With r2SCAN molecular dynamics, we obtain for the recoil ejection of Cl from the surface of GaN(0001) partially Cl-terminated, 3 Cl to every 4 top-layer Ga (T = 0 K, cell area A = 1.05 nm², E_recoil = 4.682 eV, outward and ⊥ surface, Cl bound to 2 substrate Ga atoms, height −0.24 Å relative to the topmost atom, single trajectory) (remark: the fragment may still share charge with the slab where its flight was stopped) an outward normal displacement of Cl at t = 10.36 fs of 0.51 Å, an outward normal displacement of Cl at t = 22.76 fs of 1.04 Å, an outward normal displacement of Cl at t = 37.51 fs of 1.57 Å, an outward normal displacement of Cl at t = 54.27 fs of 2.08 Å, an outward normal displacement of Cl at t = 71.11 fs of 2.51 Å and an outward normal displacement of Cl at t = 93.56 fs of 3.03 Å.
Calculations on the reaction Sn* + 4 F* + 3 NH3(g) → Sn vacancy + SnF(NH2)3(g) + 3 HF(g) at a top Sn atom (originally bonded to 6 F) on SnF4(001) (1.65 nm² cell) with ωB97M-V//r2SCAN+rVV10 (remark: r2SCAN+rVV10 missed its lab check on which materials etch) yield an overall ΔE per removed atom of 5.57 eV.
With G0W0@ωB97X-D3(BJ)//ωB97X-D3(BJ), we obtain for gaseous IrS3 (name: iridium trisulfide) (remark: not checked against measurements; spin-contaminated) a binding energy of occupied level 7, counted from the highest, with levels of like energy grouped of 11.8 eV, a binding energy of occupied level 8, counted from the highest, with levels of like energy grouped of 12.7 eV, a binding energy of occupied level 9, counted from the highest, with levels of like energy grouped of 12.9 eV, a binding energy of occupied level 10, counted from the highest, with levels of like energy grouped of 13.2 eV, a binding energy of occupied level 11, counted from the highest, with levels of like energy grouped of 13.5 eV and a binding energy of occupied level 12, counted from the highest, with levels of like energy grouped of 14.1 eV.
Calculations on O_i point defect near the interface of a-Hf0.5Zr0.5O2 on a-SiO2 (depth 4.0 Å in a-Hf0.5Zr0.5O2 from interface 1, q = +2: 3 Hf and 1 O neighbours, q = -2: 1 Hf and 1 Si neighbours) with HSE06 hybrid DFT (remark: one site in one model; shallow levels aren't counted; includes a wider rearrangement of the stack; a charge that is stable in HSE06 wasn't tried in r2SCAN; the defect moves or rebonds away from this site; its depth differs with its charge) yield a most stable defect charge state with the Fermi energy at the amorphous Hf0.5Zr0.5O2 valence-band edge of 2 e and a charge state of lowest formation energy at the conduction band minimum of amorphous Hf0.5Zr0.5O2 of -2 e.
Calculations on Re-substituted 2H-WSe2 (P63/mmc, 2% of W replaced, N_Re = 3.2×10²⁰ cm⁻³) (bulk layered, fixed cell of the undoped crystal (r2SCAN+rVV10), periodic neutral dopants, C2v site, SOC excluded) with TASK on r2SCAN+rVV10 geometries (remark: not checked against measurements; another form is close in energy, and other methods may prefer it) yield a doping-induced shift of the lowest sublevel of the split conduction band edge (majority spin) of -0.528 eV, a spectral weight of the lowest sublevel of the split conduction band edge (majority spin) of 8 %, an energy shift upon doping of the second-lowest majority-spin level of the split conduction band minimum of 0.018 eV and a majority-spin spectral weight of the second-lowest split conduction-band-edge level of 87 %.
Calculations on interstitial F in Ti2AlN (P63/mmc) (under 1 bar of F2, if no compound forms) with r2SCAN+rVV10 on rescaled r2SCAN geometries (remark: not checked against measurements; beyond the dilute limit, so only a formal value) yield a common logarithm of the equilibrium F-to-host atom ratio in solid solution at 100 °C of 32.5, a common logarithm of the equilibrium F-to-host atom ratio in solid solution at 400 °C of 16.0 and a common logarithm of the equilibrium F-to-host atom ratio in solid solution at 800 °C of 8.4.
Calculations on the reaction Hf* + 4 F* + 3 H(Me2amd)(g) → Hf vacancy + HfF(Me2amd)3(g) + 3 HF(g) (Me2amd = N,N'-dimethylacetamidinate) at a top Hf atom (originally bonded to 6 F; already out on the surface, 6.3 Å from its lattice site) on fluorinated (-111) facet of m-HfO2 carrying 18.3 F per square nanometre (on a reconstructed surface, cell area 1.31 nm²) with HSE06-D3(BJ)//r2SCAN+rVV10 (remark: r2SCAN+rVV10 missed its lab check on which materials etch; the surface has many rebuilt forms, and lower ones may exist; the surface is metastable, as it has a lower form) yield an overall ΔE per removed atom of 3.59 eV.
Calculations on the reaction Ru(cymene)(chd)* + O* → Ru(cyclo[C(C(CH3)2)CHCHC(CH3)CHCH])(chd)* + OH* on Ru(0001) precovered with 7.5 O per nm² (1.59 nm² cell, chd: 1,3-cyclohexadiene, cymene: p-cymene) with harmonic transition-state theory on RPBE//rev-vdW-DF2 (remark: includes a transfer of charge that depends on the cell, and is probably overstated; may be too fast, as any rise to the separated fragments isn't counted) yield a log₁₀(k_1/s⁻¹), forward step, per site with θ = 1 for each adsorbed reactant, T = 200 °C of 3.5, a log₁₀(k_1/s⁻¹), forward step, per site with θ = 1 for each adsorbed reactant, T = 300 °C of 5.2 and a log₁₀(k_1/s⁻¹), forward step, per site with θ = 1 for each adsorbed reactant, T = 400 °C of 6.5.
Calculations on Sn migration by the interstitial mechanism in MgO (Fm-3m) (path: the lowest for long-range travel, charge +4) with HSE06 hybrid DFT (remark: not checked against measurements) yield a barrier height for migration of 3.32 eV, a volume of migration, defined as +∂E_m/∂p of 9.4 Å3, a rate of change of the diffusion barrier with equibiaxial tensile strain in the (001) plane, lowest value over orientations of -512 meV/%, a dE_m/dε for in-plane biaxial strain, (001) plane (ε > 0 in tension, max. over orientations) of 55 meV/%, a minimum strain derivative of the migration barrier over orientations, uniaxial stress along [110] (tensile strain positive) of -290 meV/% and an upper limit over orientations of the slope of hopping barrier versus tensile strain, uniaxial loading along [110] of 35 meV/%.
Calculations on a neutral Sb atom on N's site in clean GaN(0001)-2×2 with Ga adatoms (1.05 nm² cell) with r2SCAN+rVV10 (remark: this method missed its lab check; a structure isn't fully relaxed; includes a rearrangement of the surface; its electronic state is in doubt) yield an energy change on moving the atom from the sixth layer to the second layer of -3.44 eV.
Calculations on the etch step (*O)2Si(OH)2 + H2O(g) → (*O)Si(OH)3 + *OH (H2O breaking the Si-O back bond; once the site has reacted with 1 H2O) on amorphous Si2N2O with 1.7 NH2, 3.4 OH and 3.4 NH per nm² (at the Si that starts bonded to O at 1.60, O at 1.63, O at 1.63 and O at 1.63 Å, whose 1.60 Å bond breaks, 1.18 nm² cell) with rev-vdW-DF2//r2SCAN+rVV10 (remark: not checked against measurements; its edge-sharing tetrahedra may be unusually reactive; one patch of a glass that a learned potential made; one site of one small amorphous model; the surface is metastable, as it has a lower form) yield an energy change on forming the product from the separated reactants of -0.75 eV.
Calculations on one triplet O2 molecule in amorphous-phase Sc2O3 (deepest energy well in a single cell, centered 2.02 Å from the closest atom of the undisturbed matrix, with a closest O–O contact of 2.40 Å) with r2SCAN on r2SCAN+rVV10 geometries (remark: not checked against measurements; a learned potential made the glass; bonds of the glass change; the search can miss sites where the gas takes an electron or reacts) yield a ΔE_sol (free gas → dissolved state, negative if exothermic) of 0.97 eV.
Calculations on the band of the antisymmetric deformation of CH3 bonded to N (the higher in wavenumber of 2 such; 2 modes per cell) at the reacting site before the step NMe2* + H* → HNMe2 (earlier: HNMe2 dissociates at a bond to H) on bare Mo(110) (1.1 nm² cell) with rev-vdW-DF2 (remark: such values missed their lab check in r2SCAN+rVV10) yield an ω_harm (intensity-weighted mean) of 1431 1/cm.
With r2SCAN meta-GGA, we obtain for interfacial Mg in the Ir(111)/N-TiN(111) coincidence interface (N-terminated TiN) (solute coverage 1 atom per 1.02 nm², 16:13 coincidence cell, 13.9° rotation, TiN strained 0.8% and 0.8%) (remark: not checked against measurements; an idealized interface, with no sites tried inside the TiN) a ΔE_seg (free surface) for a solute moving from a bulk Ir substitutional site onto the TiN fracture surface, negative if bound of -1.54 eV.
With LAK on r2SCAN geometries, we obtain for InN:Te (P6_3mc, N_Te = 8.9×10²⁰ cm⁻³, substitutional on 2.78% of the N sublattice) (non-SOC calculation, ordered array of neutral impurities, host at its undoped r2SCAN lattice constants) (remark: not checked against measurements) an energy shift of the top of the valence band on doping, with the cores of the host atoms lined up of 0.015 eV, a Bloch spectral weight of the VB edge of 91 %, a Te contribution to the valence band maximum of 6.3 %, a dopant-induced CB edge shift (host-core reference) of -0.001 eV, a remaining spectral weight at the bottom of the conduction band of 96 % and a percentage contribution of tellurium to the conduction band minimum (CBM) of 1.0 %.
Calculations on the reaction Ga (adatom) + As (top layer) → Ga (top layer) + As (adatom) (an adatom's exchange into the top layer) on clean Si(001)-(2×1) with a top layer of As (lateral cell area of 2.36 nm²) with rev-vdW-DF2//r2SCAN+rVV10 (remark: not checked against measurements) yield a reaction energy ΔE of 0.46 eV.
Calculations on an O atom (neighbours Ga at 1.87 Å (which has 4 O), In at 2.18 Å (5 O), In at 2.26 Å (3 O), In at 2.34 Å (6 O); 2.45 Å from the defect) at an O vacancy (charge 0; the missing O was bonded to 2 In and 1 Ga; nearest metals In at 1.4 Å, Ga at 1.8 Å, In at 2.9 Å, In at 3.3 Å and Zn at 3.5 Å) in In-Ga-Zn oxide (amorphous, 3:1:1 metal atomic ratio) (spectrum broadened by 1 eV, photon energies calibrated using the experimental ZnO peak) with r2SCAN with half a core hole (remark: not checked against measurements; a learned potential made the glass; includes a lasting rearrangement of the glass) yield a maximum cross-section σ_max of the 1st of 5 O K-edge absorption peaks of 1.02 Mb, a cross section at the 2nd of 5 maxima in the O K-edge NEXAFS of 0.73 Mb, an O K-edge absorption cross section at the 3rd of 5 peaks of 0.93 Mb, an oxygen K-edge X-ray absorption cross section at peak 4 of 5 of 0.57 Mb and an oxygen K-edge X-ray absorption cross section at peak 5 of 5 of 0.53 Mb.
With RPBE//rev-vdW-DF2, we obtain for the reaction Ni(CH2CHCH2)(Cp)* + H* → Ni(Cp)* + CH3CHCH2* on Al/Ni-terminated NiAl(110) precovered with 10.7 H per nm² (lateral cell area: 0.94 nm²) (remark: the path may rise further; only an estimate, as no saddle converged) an E_a relative to separately adsorbed reactants of 0.31 eV.
Calculations on an Ir-on-Sn substitution (Ir_Sn) in rutile SnO2 (P4_2/mnm) (charge +2, spin 1/2, about D2h symmetry, nucleus: Sn with 6 O at 2.04 to 2.16 Å, 3.75 Å from the atom with the most spin, mean of 4 alike) with r2SCAN on HSE06 geometries (remark: the isotropic part lacks core polarization) yield a Fermi contact term of the ¹¹⁹Sn hyperfine interaction of 20.5 MHz and an anisotropic part (A∥ − a)/2 of the ¹¹⁹Sn hyperfine interaction of 0.61 MHz.
Calculations on a P-on-Zn substitution (P_Zn) in GaInZnO4 (R3m) (ordered approximant, net defect charge +3 e, 1×10²⁶ defects/m³, e-ph scattering omitted) with HSE06 (partly with r2SCAN force constants) + T-matrix and Boltzmann transport (remark: the same calculation in r2SCAN missed its lab check on dopants that give free carriers; the defect's scattering is probably a little low; the real, disordered material conducts heat much less well) yield a mode-averaged phonon-defect scattering rate at ν = 0.5 THz of 0.12 ns⁻¹, a mode-averaged phonon-defect scattering rate at ν = 1 THz of 2.4 ns⁻¹ and a mode-averaged phonon-defect scattering rate at ν = 1.5 THz of 17 ns⁻¹.
With rev-vdW-DF2, we obtain for RhCl(CO)/RhSi(011) (MnP-type, b < a < c setting, Si-terminated) with 15.2 Si/nm² preadsorbed (lateral cell area: 1.58 nm²) (remark: an adsorbed state may be short-lived) a net adsorbate charge (Bader partitioning of the electron density) of -1.20 e, an adsorption-induced work function shift Δφ of 0.19 eV and a highest-frequency harmonic mode of the adsorbate of 1987 1/cm.
Calculations on Mg diffusion along the coincidence interface of Rh(111) with Si-terminated 3C-SiC(111) (matched at 4:3 surface cells, rotated by 30°, SiC strained by 0.7% and 0.7%) with r2SCAN meta-GGA (remark: this method missed its lab check; an idealized interface) yield a segregation energy relative to the most stable site in bulk Rh (negative = favourable) of -0.33 eV.
Calculations on a zero-bias junction of FE ZrO2(001) (Pca2_1) with Ti-terminated TiN(111) on both sides (8 cation planes thick, rock-salt TiN strained to fit the film, abrupt single-domain model, polarization counted from cubic fluorite, with 1/2 O removed and 1/2 F added for each outermost cation at its top interface, polarized away from the top interface, planes counted from the interface that the polarization points away from) with r2SCAN+rVV10 (remark: not checked against measurements) yield a layer-resolved density of states at E_F for cation layer 1 of 0.23 per eV per cation, a layer-resolved density of states at E_F for cation layer 2 of 0.021 per eV per cation, a layer-resolved density of states at E_F for cation layer 3 of 0.0024 per eV per cation, a layer-resolved density of states at E_F for cation layer 4 of 0.0018 per eV per cation, a layer-resolved density of states at E_F for cation layer 5 of 0.0065 per eV per cation and a layer-resolved density of states at E_F for cation layer 6 of 0.065 per eV per cation.
Calculations on the reaction SnCl2(g) → SnCl2* (addition to dangling bonds; the Sn atom bridges the two sites) at the two atoms of one dimer (bare Ge and bare Ge) on otherwise Cl-covered Ge(001)-2×1 (2.56 nm² cell) with r2SCAN+rVV10 (remark: one of the step's bonds has already formed) yield a ZPE contribution to the adsorption energy of the precursor state before reaction of 0.03 eV.